We ran PBEsol on HSE06 geometries on a boron-for-carbon substitution (B_C) in β-carborundum (3C polytype, charge 0, spin 1/2, about C1 symmetry, nucleus: C with 4 Si at 1.89 to 1.91 Å, 3.04 Å from the atom with the most spin) and found that its isotropic ¹³C hyperfine coupling a is 8.87 MHz, its axial ¹³C hyperfine coupling b (A∥ = a + 2b) is 6.24 MHz and its net spin on the atom (in its Voronoi cell) is 0.059 electrons. We ran r²SCAN on HSE06 geometries on a carbon–carbon defect pair (Cᵢ–Cᵢ) in diamond (carbon) (charge +1, spin 1/2, about C2h symmetry, nucleus: C with 3 C at 1.33 to 1.35 Å, part of the defect and with the most spin, mean of 2 alike) (remark: in a test radical the isotropic part was over 25% off the all-electron value) and found that its isotropic ¹³C hyperfine coupling a is 51.3 MHz and its axial ¹³C hyperfine coupling b (A∥ = a + 2b) is 39.3 MHz. When a carbon–copper defect pair (C_O–Cuᵢ) in quartz (silicon(IV) oxide) (space group No. 154) (charge 0, spin 1/2, about C1 symmetry, nucleus: C with 2 Si at 1.76 Å and 1 Cu at 1.82 Å, part of the defect and with the most spin) is calculated with DD-PBE0 on HSE06 geometries, the isotropic ¹³C hyperfine coupling a is 76.7 MHz, the axial ¹³C hyperfine coupling b (A∥ = a + 2b) is 61.8 MHz and the net spin on the atom (in its Voronoi cell) is 0.753 electrons.